Calculated properties

| Compound | Space group | System | Functional | Remark | Result |
|---|---|---|---|---|---|
| Na3TeF | Pm-3m | at 2 GPa | HSE06 | - | calculated minimum vertical band gap 3.777 eV |
| barium lanthanum tantalum oxide (Ba₂LaTaO₆) | Fm-3m, no. 225 | - | r²SCAN | - | atomic volume 16 Å³ per atom |
| NiCu8 | I4/mmm | - | r2SCAN+rVV10 | - | D(E) averaged from about 0.2 eV below to about 0.2 eV above E_F 0.325 states/eV per atom |
| Sc3Pt2In | P4/mmm | - | MS1 | - | D(E) averaged from about 0.2 eV below to about 0.2 eV above E_F 0.545 states/eV per atom |
| rubidium potassium thallium bromide (Rb₂KTlBr₄) | P2/m, no. 10 | on the lattice of Rb2KTlI4 | HSE06 | - | calculated minimum vertical band gap 4.686 eV |
| Ca6Pd2SbAu3 | Immm | - | HSE06 | - | D(E) averaged from about 0.4 eV below to about 0.4 eV above E_F 0.352 states/eV per atom; Hill shear modulus 20.41 GPa; Hill Young's modulus E_H 53.60 GPa; highest Γ-point phonon frequency of the simulation cell 209.8 cm⁻¹; excess enthalpy over a mechanical mixture of Fm-3m Ca₂PdAu and Fm-3m Ca₂SbAu 22.58 meV/atom; ν_H 0.313 |
| magnesium mercury phosphide (Mg₂HgP₂) | P3m1, no. 156 | - | WC | doubtful: it includes the strain energy of another functional's geometry | enthalpy of formation -0.4 eV per atom |
| KBrF2 | P63/mmc | - | HSE06 | - | enthalpy of formation -1.8 eV per atom |